compound	symmetry	case	functional	remark	result	experimental value
tetragonal AgAlGeO₄(110) surface	I-4	top layer O, then AgAl, from the bulk band edges	r2SCAN	-	electron affinity 5.0 eV	-
orthorhombic Ca₃Ti₂O₇	Cmc2₁	Ti on the Ca site, Wyckoff position 8b at (0.19, 0.24, 0.08), most favourable chemical potential limit for the defect	r2SCAN with HSE06 band edges	further charges may be stable	formation energy with Fermi level at valence band top (charge +2) -6.97 eV; formation energy with Fermi level at valence band top (charge +1) -3.15 eV	-
Mg2TeSe	Cm	-	r2SCAN+rVV10 with HSE06 band edges	-	p type limit above valence band 0.15 eV; n type limit below conduction band -0.43 eV	-
rhombohedral GaSe (gallium selenide)	R-3m	-	HSE06	-	computed layer band gap 2.82 eV	-
cubic MnCu₇	Fm-3m	dilute Se dopant	r2SCAN	it replaces Mn; with a chemical potential of -0.18 eV for the replaced atom	heat of solution from its element 0.17 eV	-
orthorhombic CuScHfS₄	Imma	Mg-on-Cu substitution, Δμ at the growth limit of lowest defect ΔH_f	r2SCAN with HSE06 band edges	further charges may be stable	formation energy with Fermi level in mid gap -0.36 eV	-
4H-SiC	P63mc	N on C's site next to interstitial N	HSE06	-	transition level above valence band (+2/+1) 0.45 eV; transition level below conduction band (+2/+1) 2.69 eV; transition level above valence band (+1/0) 0.75 eV; transition level below conduction band (+1/0) 2.39 eV	-
cubic La₃YO₆(110) surface	Ia-3	top layer LaO₃, then 2 La, from the bulk band edges	r2SCAN	-	ionization energy 4.1 eV	-
monoclinic Rb₂C₆O₄Br₂·2H₂O(11-1) surface	P2₁/c	top layer Br (out of BrH), then a half-occupied layer of Rb₂O₂, H (out of BrH) and OH	r2SCAN+rVV10	-	surface energy 0.3 J/m2	-
CaMg2N2	P-3m1	interstitial N, in the growth that favours it most	r2SCAN with HSE06 band edges	-	formation energy with Fermi level in mid gap 3.25 eV	-
Mg2SnGeP4	I-4	Mg on Sn's site, in the growth that favours it most	r2SCAN with HSE06 band edges	-	formation energy with Fermi level at valence band top (charge -1) 3.05 eV; formation energy with Fermi level at valence band top (charge -2) 3.79 eV	-
LaAg2In	Fm-3m	(111) surface, ending in Ag over In	r2SCAN	-	work function 3.9 eV	-
orthorhombic K₂CrO₄ (potassium chromate)	Pnma	(100) facet, top layer KO, then K, from the bulk band edges	HSE06	-	electron affinity 2.1 eV	-
C16H8In2O10	I4122	(100) surface, ending in H (out of In2H) over half a plane of H2O4, 2 O, 2 In (out of In2H) and 2 C	r2SCAN+rVV10	-	filled surface states above valence top 0.31 eV; empty surface states below conduction bottom 0.30 eV; tensile surface stress averaged over directions 0.2 N/m	-
monoclinic Ba₂GaGeN	P2₁/m	La-on-Ba substitution, crystallographic site 2e, x/a = 0.2, y/b = 0.25, z/c = 0.96	HSE06	-	transition level above valence band (+1/0) 0.38 eV; transition level below conduction band (+1/0) 0.00 eV	-
C12H12Br2HgN2	P-1	-	r2SCAN+rVV10	-	energy of formation -0.1 eV/atom	-
NaCl (sodium chloride)	-	(210) facet, top layer a half-occupied layer of NaCl, then NaCl, from the bulk band edges	HSE06	-	electron affinity 1.1 eV	NaCl (rock salt, Fm-3m): electron affinity = 0.5 eV (single crystal, from lowering of Na work function at Na colloids in NaCl, photoconductivity versus photoemission threshold)
AgMg2GaTe4	I-42m	Ag vacancy, in the growth that favours it most	r2SCAN+rVV10 with HSE06 band edges	further charges may be stable	formation energy with Fermi level in mid gap 0.20 eV	-
orthorhombic V₂O₅ (vanadium(V) oxide)	Pnma	F-on-O substitution, 4c position, (x, y, z) = (0.29, 0.25, 0.88)	r2SCAN+rVV10 with HSE06 band edges	-	transition level above valence band (+1/0) 2.58 eV; transition level below conduction band (+1/0) 0.98 eV	-
monoclinic HfO2	P21/c	Ca on Hf's site next to Ti on Hf's site	HSE06	-	binding energy (positive if they attract) (Fermi level at mid-gap) 0.35 eV; binding energy (positive if they attract) (Fermi level at the conduction band's bottom) -0.69 eV	-
tetragonal AgHg₂GaS₄(101) surface	I-42m	top layer a half-occupied layer of Ag, then S, from the bulk band edges	r2SCAN	-	electron affinity 5.4 eV	-
orthorhombic CdSiAsP	I2₁2₁2₁	vacancy on the Si sublattice	r2SCAN with HSE06 band edges	further charges may be stable	transition level above valence band (+2/+1) 0.47 eV; transition level below conduction band (+2/+1) 1.38 eV; transition level above valence band (+1/0) 0.47 eV; transition level below conduction band (+1/0) 1.38 eV; transition level above valence band (0/-3) 1.40 eV; transition level below conduction band (0/-3) 0.45 eV	-
h-BN	P63/mmc	N on B's site	HSE06	further charges may be stable	zero phonon line (electron capture at charge +1) 3.61 eV; relaxation energy (electron capture at charge +1) 0.83 eV; mean phonon energy (electron capture at charge +1) 96 meV; lower bound on the Huang Rhys factor (electron capture at charge +1) 8.6; classical barrier to nonradiative capture (electron capture at charge +1) 2.35 eV; emission peak if radiative (electron capture at charge +1) 2.78 eV	-
orthorhombic LiLa₂HO₃(011) surface	Immm	top layer O, then La, from the bulk band edges	HSE06	-	electron affinity 1.7 eV	-
zinc-blende GaP	F-43m	interstitial P	HSE06	further charges may be stable	zero phonon line (hole capture at charge -1) 1.40 eV; relaxation energy (hole capture at charge -1) 0.28 eV; mean phonon energy (hole capture at charge -1) 29 meV; lower bound on the Huang Rhys factor (hole capture at charge -1) 9.7; classical barrier to nonradiative capture (hole capture at charge -1) 1.11 eV; emission peak if radiative (hole capture at charge -1) 1.12 eV	-
hexagonal Ir₂Al₅(10-11) surface	P6₃/mmc	top layer a half-occupied layer of Al, then Al and 2 Ir	r2SCAN	-	work function 4.4 eV	-
chalcopyrite InAlAs2	I-42d	As vacancy	DD-RSH-CAM	further charges may be stable	transition level above valence band (+3/+1) 0.14 eV; transition level below conduction band (+3/+1) 1.65 eV; transition level above valence band (+1/-1) 1.34 eV; transition level below conduction band (+1/-1) 0.46 eV	-
cubic Ba₂PtHfO₆(111) surface	Fm-3m	top layer a half-occupied layer of Pt, then BaO₃	r2SCAN	-	outer atoms move out from slab middle (Pt) -0.66 Å	-
monoclinic Ca₅MgTe₆	C2/m	Li-on-Mg substitution	DD-RSH-CAM	-	transition level above valence band (0/-1) 0.04 eV; transition level below conduction band (0/-1) 2.74 eV	-
maricite-type AgMgVO₄	-	H in an interstitial position	HSE06	-	transition level above valence band (+1/0) 2.37 eV; transition level below conduction band (+1/0) 1.45 eV	-
Sr3AlN3	P21/c	(100) surface, ending in 2 Sr over N	r2SCAN	The ionisation energy lies outside the usual range, so it may be wrong	surface energy 0.7 J/m2	-
Si (silicon)	-	complex of F in an interstitial position and a substitutional Ge impurity	HSE06	-	metastable transition level above valence band (0/-1) 0.37 eV; metastable transition level below conduction band (0/-1) 0.77 eV	-